Task: estimate the transition-state theory on HSE06-D3(BJ)//r2SCAN+rVV10 result for H2 adsorbed on CpCo(CO)2-exposed amorphous SiO2 (4.1 OH·nm⁻²) carrying O-Co(CO)2* from reaction with O-H*, with CpH released (surface cell area 1.45 nm², p = 10 Pa) (remark: not checked against measurements; one patch of a glass that a learned potential made; the precursor's own reaction is doubtful; the slab has a lower form).
Answer: common logarithm of the fraction of sites occupied by the intact molecule at equilibrium at 250 °C, disregarding reactions -7.0